Calculated properties

Crystal, Symmetry, System, Functional, Result
CCl3F3Si, C2/m, at 2 GPa, LDA, electron band mass 1.59 m0
CdH12TeO9, "R3, No. 146", at 1.5 GPa, PET-MAD-S 1.6 (machine-learned potential), atomic volume 9.2 Å³/atom
WNb4, C2/m, -, r2SCAN, DOS within ~0.2 eV of EF 1.135 states/eV per atom
MoIr2, "P6/mmm, No. 191", -, r2SCAN, DOS within ~0.2 eV of EF 0.925 states/eV per atom; average Fermi velocity 5.390 10⁵ m/s
Li2V2Se3S, P3m1, on the lattice of Li2Nb2Se3S, HSE06, calculated band gap 0.23 eV
Li4CdN2, C2/m, +2.4% biaxial strain in the (0001) plane, PBE0-1/3, calculated band gap 2.84 eV
Pb5Sn2S7, "C2/m, No. 12", at 2 GPa, r2SCAN, atomic volume 25.2 Å³/atom
Zr3TaC2N2, R-3m, -, r2SCAN, length of lattice vector a 3.242 Å; c lattice constant 31.79 Å; volumetric mass density 8.722 g/cm^3; average nearest-neighbor distance 2.278 Å; shortest Zr nearest-neighbour distance 2.286 Å; distance from Zr to its farthest first-shell neighbor 2.332 Å